According to BEEF-vdW, InGaTe2S (Cm) has an E_mix (ref. InGaTe3 and InGaS3, both Cmc21) of 55.99 meV/atom.
At the r²SCAN+D3(BJ)+SOC level, GaInS2Te (Cmc21) shows an E_mix (ref. InGaTe3 and InGaS3, both Cmc21) of 5.822 meV/atom.